Task: estimate the DFT-r2SCAN result for Cr segregated at the Σ9 (114)[1-10] symmetric tilt grain boundary in bcc Mo (Mo substitutional site, 1.5 Å off the boundary plane, 1 solute/0.84 nm²) (remark: this method missed its lab check).
Answer: segregation energy from a substitutional site in bulk Mo (negative if bound) -0.24 eV

Task: estimate the DFT-r2SCAN result for lanthanum at the coincidence-lattice interface between the (001) faces of Mo and TiN (1 solute per 0.79 nm², 8:9 surface unit cell match, twist angle 45°, TiN strain -0.7% and -0.7%) (remark: not checked against measurements; an idealized interface, with no sites tried inside the TiN).
Answer: segregation energy from a substitutional site in bulk Mo (negative if bound) (most stable site) -3.19 eV

Q: What does DFT-PBEsol give for S at the coincidence interface of Mo(110) with Ti(0001) (one solute atom per 1.05 nm², matched at 15:14 surface cells, rotated by 0.4°, Ti strained by 1.4% and -0.6%) (remark: not checked against measurements; an idealized interface, with no sites tried inside the Ti; the partner has distorted; a lower, rearranged form isn't counted)?
A: The segregation energy from a substitutional site in bulk Mo (negative if bound) (most stable site) is -3.58 eV.

Task: estimate the DFT-r2SCAN result for Hf at the coincidence interface of Mo(110) with Al-terminated α-Al2O3(0001) (substituting on the most compressed Mo site, one solute atom per 0.77 nm², matched at 11:4 surface cells, rotated by 7.1°, Al2O3 strained by 2.4% and -3.9%) (remark: not checked against measurements; an idealized interface, with no sites tried inside the Al2O3; the cell's two interfaces act on each other across the thin layer).
Answer: segregation energy from a substitutional site in bulk Mo (negative if bound) -0.41 eV

Q: What does DFT-r2SCAN give for S at the coincidence interface of Mo(110) with N-terminated WC-type TaN(0001) (substituting for Mo 3.1 Å from the interface plane, one solute atom per 1.05 nm², matched at 15:14 surface cells, rotated by 0.4°, TaN strained by 1.4% and -0.7%) (remark: not checked against measurements; an idealized interface, with no sites tried inside the TaN)?
A: The segregation energy from a substitutional site in bulk Mo (negative if bound) is -0.85 eV.

Task: estimate the DFT-r2SCAN result for Fe at the coincidence interface of Mo(110) with β-Si3N4(0001) (substituting on the most compressed Mo site, one solute atom per 1.05 nm², matched at 15:2 surface cells, rotated by 19.5°, Si3N4 strained by 3.6% and 1.5%) (remark: not checked against measurements; an idealized interface, with no sites tried inside the Si3N4).
Answer: segregation energy from a substitutional site in bulk Mo (negative if bound) 0.18 eV

Task: estimate the DFT-r2SCAN result for Bi at the Mo/SiO2 coincidence phase boundary, (110) plane of Mo against the O-terminated (0001) plane of α-quartz SiO2 (on the most loosely packed Mo site, 1.19 nm²/solute, 17:6 matched surface cells, rotated 4.7°, SiO2 strained by -0.9%/-4.3%) (remark: not checked against measurements; an idealized interface, with no sites tried inside the SiO2; the partner has distorted).
Answer: segregation energy from a substitutional site in bulk Mo (negative if bound) -0.86 eV

Task: estimate the DFT-PBEsol result for phosphorus at the coincidence-lattice interface between Mo(110) and the N-terminated (000-1) face of wurtzite-structure AlN (1 solute per 0.84 nm², 6:5 surface unit cell match, twist angle 19.5°, AlN strain 1.4% and -0.6%) (remark: not checked against measurements; an idealized interface, with no sites tried inside the AlN).
Answer: segregation energy from a substitutional site in bulk Mo (negative if bound) (most stable site) -1.35 eV